First-principles data

With r2SCAN, we obtain for a neutral Ga vacancy (site 3 of 3) in Ga5N2As3 [C2] (30-atom cell) a maximum atomic displacement in the host lattice of 0.445 angstrom.

Calculations on a neutral N interstitial in RuCo2NiAl4 [P4/mmm] (32-atom cell) with r2SCAN yield a maximum atomic displacement in the host lattice of 0.343 angstrom.

With r2SCAN, we obtain for a neutral Ga self-interstitial in ordered In$_{0.5}$Ga$_{0.5}$P$_{0.375}$As$_{0.625}$ [P3m1, no. 156] (48-atom cell) a maximum atomic displacement in the host lattice of 0.132 angstrom.

With r2SCAN, we obtain for a neutral Au interstitial in NiAu7 [Fm-3m] (32-atom cell) a maximum atomic displacement in the host lattice of 1.105 angstrom.

With PBEsol, we obtain for the neutral O interstitial in Au$_{2}$CuIn$_{2}$Sn [R3m, no. 160] (24-atom cell) a maximum atomic displacement in the host lattice of 1.171 angstrom.

Calculations on the neutral H interstitial in SrTeO$_{4}$ [I4$_{1}$/a, no. 88] (24-atom cell) with HSE06 yield a maximum atomic displacement in the host lattice of 0.623 angstrom.

Calculations on a neutral N self-interstitial in LaZrNO$_{2}$ [Pnma, no. 62] (40-atom cell) with HSE06 yield a maximum atomic displacement in the host lattice of 0.533 angstrom.

Calculations on a neutral vacancy on the Ge sublattice in ordered AgSn$_{0.5}$Ge$_{0.5}$Br$_{3}$ [R3, no. 146] (40-atom cell) with PBEsol (remark: doubtful: a reported test of magnetic order or of stability may not show what is said of it) yield a maximum atomic displacement in the host lattice of 2.275 angstrom.

With r2SCAN, we obtain for a neutral Ga interstitial in La2ZnGa2 [C2/m] (30-atom cell) a maximum atomic displacement in the host lattice of 0.517 angstrom.

Calculations on the neutral Li interstitial in SrMg$_{2}$N$_{2}$ [P4mm, no. 99] (30-atom cell) with r2SCAN yield a maximum atomic displacement in the host lattice of 0.406 angstrom.

With r2SCAN, we obtain for a neutral Si self-interstitial in SnGe$_{11}$Si$_{2}$ [Cm, no. 8] (42-atom cell) a maximum atomic displacement in the host lattice of 2.468 angstrom.

With HSE06, we obtain for a neutral Se interstitial in Mg2Pb5S4Se3 [R3m] (42-atom cell) a maximum atomic displacement in the host lattice of 0.962 angstrom.

Calculations on the neutral H interstitial in AlSi$_{2}$O$_{6}$ [C222, no. 21] (36-atom cell) with r2SCAN yield a maximum atomic displacement in the host lattice of 0.357 angstrom.

Calculations on the neutral B interstitial in Au$_{2}$Ag$_{3}$ [C2/m, no. 12] (30-atom cell) with r2SCAN yield a maximum atomic displacement in the host lattice of 0.205 angstrom.

With r2SCAN, we obtain for a neutral Al interstitial in InGaAl2O6 [R-3] (40-atom cell) a maximum atomic displacement in the host lattice of 1.550 angstrom.

Calculations on a neutral vacancy on the Ge sublattice (site 2 of 4) in RhPd$_{3}$Ge$_{4}$ [Pm, no. 6] (32-atom cell) with r2SCAN yield a maximum atomic displacement in the host lattice of 0.118 angstrom.